Computed values

chalcopyrite ZnSiSb₂ | r2SCAN+rVV10 | volume per atom 27.1 Å3/atom
BiYH₂ (#194) | r2SCAN | volume per atom 16.9 Å3/atom
ScPt5Al2 (I4/mmm) | r2SCAN | volume per atom 15.1 Å3/atom
La₂NF (#166) | r2SCAN+rVV10 | volume per atom 18.0 Å3/atom